Simulation summary

crystal, case, theory, remark, "solution energy E_sol referenced to h-La2O3, H2O and m-HfO2 [eV per La]", doping-induced change in the vacuum level difference (dopant-side surface minus opposite surface) [eV]
"m-Hf0.5Zr0.5O2 (-111) slab in vacuum (P21/c, 6 cation layers)", "Hf and Zr in alternate planes, bare, doped with 1 La for Hf and 1 interstitial H per 44 Å² cell, dopants in the outermost cation layer", LDA on r²SCAN+rVV10 geometries, not checked against measurements, -2.014, -1.27